## baddeleyite-type hafnium oxide, Tc at the Hf position, charge -2, spin 1/2, about C1 symmetry, nucleus: Hf with 7 O at 2.03 to 2.27 Å, 3.13 Å from the atom with the most spin
r2SCAN on HSE06 geometries results
net spin on the atom (in its Voronoi cell): 0.000 electrons